crystal	case	method	remark	r(O-Zn) at the TS, bond formed [Å]	r(H-F) at the TS, bond formed [Å]	interatomic H-O distance in the activated complex (bond cleaved by the reaction) [Å]	F-Zn distance at the transition state, a bond that the reaction breaks, shorter of two [Å]	F-Zn interatomic distance at the saddle point, longer of two bonds the reaction breaks [Å]	minimum possible magnitude of the TS imaginary frequency [1/cm]
fluorinated wurtzite ZnO (10-10) surface with an F coverage of 11.9 nm⁻²	ligand transfer F* + HCOOH → HCOO* + HF, which hands HCOO to a top Zn atom (originally bonded to 4 F and 1 O), periodic surface cell, 1.34 nm² in area	r2SCAN+rVV10	the surface is metastable, as it has a lower form	2.10	1.17	1.17	2.01	2.68	142